We ran r2SCAN on Na2AcTcN4 (Pmn21) and found that its calculated band gap is 2.3 eV.

When K3InPu2S6 (C2/m) is calculated with HSE06, the calculated band gap is 2.2 eV.